First-principles data

A hydrogen interstitial defect (H_{i}) in rutile (TiO2) (charge 0, spin 1/2, about C1 symmetry, nucleus: Ti with 6 O at 1.90 to 2.01 Å, 3.56 Å from the atom with the most spin) was studied in PBEsol on HSE06 geometries (remark: hardly checked against measurements for such a metal; the orbital term is left out, and may be large), where its ⁴⁷Ti anisotropic hyperfine coupling b (A∥ = a + 2b) equals -0.48 MHz.
Within PBEsol on HSE06 geometries, a titanium interstitial defect (Ti_{i}) in monoclinic HfO2 in P21/c, monoclinic (charge +1, spin 1/2, about Ci symmetry, nucleus: Ti with 6 O at 2.02 to 2.52 Å and 2 Hf at 2.51 Å, part of the defect and with the most spin) (remark: transition-metal guests' couplings missed their lab check; the orbital term is left out, and may be large) is found to have a ⁴⁷Ti anisotropic hyperfine coupling b (A∥ = a + 2b) of -7.62 MHz.